DFT results

| formula | space group | functional | result |
|---|---|---|---|
| PtSSe | #10 | rVV10 | volume 20.6 Å³/atom |
| Mg₃HgS₂SeTe | #8 | MACE-MPA-0 (machine-learned potential) | volume 28.0 Å³/atom |
| Cd2Mg5O7 | R3m | DFT-HSE06 | calculated band gap 2.47 eV |
| W₃TaGeSi₇ | #99 | DFT-r2SCAN | phonon-limited resistivity at 300 K 19.9 μΩ cm |
| LaYRhGe | #38 | PET-MAD-S 1.6 (machine-learned potential) | volume 23.8 Å³/atom |
| LaYO₂Te | #107 | sX-LDA | calculated smallest direct gap 2.679 eV |
| Ba₂SnBiO₆ | #225 | MACE-MPA-0 (machine-learned potential) | longitudinal speed of sound in a polycrystal 5.281 km/s; transverse speed of sound in a polycrystal 3.030 km/s; elastic Debye temperature 397.6 K |
| ScZn₂Al | #123 | OFR2 | density of states within about 0.2 eV of the Fermi level 0.582 states/eV per atom; mean Fermi velocity 5.693 10⁵ m/s |